DFT results

crystal; symmetry; functional; result
GdLu₃S₆; No. 11; DFT (PBE); "largest local moment 6.90 Bohr magnetons; saturation magnetization 0.00 T; lowest energy among non-FM spin configurations, referenced to FM -1 meV per magnetic atom"
KMgP; No. 129; r2SCAN meta-GGA; average volume per atom 24.8 A^3/atom
RbNiO₂; No. 12; r2SCAN+U; E_form -1.08 eV atom⁻¹
COS (carbon oxysulfide); No. 160; HSE06 hybrid DFT; calculated smallest direct band-gap energy Eg,dir 6.28 eV